Computed values

| Formula | Symmetry | System | Method | Remark | Result |
|---|---|---|---|---|---|
| Mo2BC (molybdenum boron carbide) | Cmcm | - | r2SCAN | - | Tc assuming an effective Coulomb repulsion μ* of 0.10 11 K; Tc assuming an effective Coulomb repulsion μ* of 0.16 7.3 K |
| Ba2MgAsP | Cmc2_1 | - | r2SCAN+rVV10 | - | phonon free energy Fph(50 K) 26 meV per atom; phonon free energy Fph(100 K) 21 meV per atom; phonon free energy Fph(200 K) -2 meV per atom; phonon free energy Fph(298 K) -36 meV per atom; phonon free energy Fph(600 K) -183 meV per atom; phonon free energy Fph(1000 K) -439 meV per atom |
| BaLaGaO4 | P212121 | - | r2SCAN | - | elastic tensor component C11 196 GPa; elastic tensor component C12 54.7 GPa; elastic tensor component C13 75.7 GPa; elastic tensor component C22 156 GPa; elastic tensor component C23 82.5 GPa; elastic tensor component C33 197 GPa |
| ordered Ga0.5Al0.5P | R3m | - | r2SCAN | - | thermal expansion contribution to the band gap temperature coefficient at 300 K 0.01 meV/K; lattice expansion contribution to the zero-point renormalization of the band gap 6 meV; lattice-expansion term of the band-gap renormalisation at 300 K 7 meV |
| NbIrGe | Pnma | - | r2SCAN + SOC | The undoped crystal's own electrons and holes change the coefficient by 10 μV/K or more up to 10²¹ per cm³ at 300 K, up to 10²¹ at 600 K and up to 10²¹ at 900 K, and the second set's often at heavier doping and lower temperature too. Those values, of which some even have their sign reversed, hang on the overlap, and on giving electrons and holes the same relaxation time | intrinsic carrier conc. (T = 300 K) 6e+20 cm^-3; intrinsic carrier conc. (T = 600 K) 7.6e+20 cm^-3; intrinsic carrier conc. (T = 900 K) 1e+21 cm^-3 |
| Sr2RhSbO6 | P2_1/c | - | r2SCAN | - | εs 15.1 |
| tetragonal triiron boride | I-4 | 300 K | r2SCAN | metallic, and in good metals electrons carry most of the heat; the lattice part leaves out scattering by electrons, so may be too high | grain-interior phonon thermal conductivity parallel to a at 100 nm grain size 6.0 W m⁻¹ K⁻¹; intragranular κ_lat along the b axis (grain size 100 nm) 6.0 W m⁻¹ K⁻¹; single-grain lattice thermal conductivity κl (c axis, 100 nm grain) 7.6 W m⁻¹ K⁻¹ |
| AuO | C2/c | - | HSE06 + SOC | - | intrinsic thermopower at 300 K with a scattering rate proportional to the density of states 104 μV/K; intrinsic thermopower at 600 K with a scattering rate proportional to the density of states 45 μV/K; intrinsic thermopower at 900 K with a scattering rate proportional to the density of states 29 μV/K |
| AgSbF6 (silver(I) hexafluoroantimonate) | Ia-3 | electrons as charge carriers | r2SCAN + SOC | - | absolute Seebeck coefficient S(T = 600 K) at doping level N = 1e+18 cm⁻³ -508 μV/K; absolute Seebeck coefficient S(T = 600 K) at doping level N = 1e+19 cm⁻³ -312 μV/K; absolute Seebeck coefficient S(T = 600 K) at doping level N = 1e+20 cm⁻³ -133 μV/K |
| AgMnO2 | C2/m | 300 K | r2SCAN+U | - | median group velocity of heat-carrying phonons along the direction of lowest thermal conductivity 2.0 km/s; τ_median of heat carriers along the axis of smallest κ 10 ps |
| RhTe2 | Pa-3 | - | r2SCAN | - | E_f -0.43 eV per atom |
| Mg(BF4)2 | C2/m | - | r2SCAN+rVV10 | - | average second-order on-site IFC of Mg atoms 187 N/m; average second-order on-site IFC of B atoms 593 N/m; average second-order on-site IFC of F atoms 236 N/m |